DFT results

| compound | space group | system | method | κ$_{l}$,avg (300 K, phonon BTE, r2SCAN) [W/(m K)] | worst-direction phonon thermal conductivity k$_{ph}$ at room temperature (Boltzmann transport, r2SCAN) [W/(m K)] | max-to-min anisotropy ratio of the phonon thermal conductivity at room temperature from r²SCAN BTE calculations | mean fractional phonon linewidth ⟨Γ/ω⟩ at room temperature from r²SCAN [%] | wave-like tunneling fraction of the lattice thermal conductivity at room temperature from the Boltzmann transport equation with r2SCAN [%] |
|---|---|---|---|---|---|---|---|---|
| ordered Ga$_{0.5}$Al$_{0.5}$As$_{0.5}$P$_{0.5}$ | Cc | temperature: 300 | Boltzmann equation in r2SCAN | 33.06 | 31.40 | 1.10 | 0.5 | 0.22 |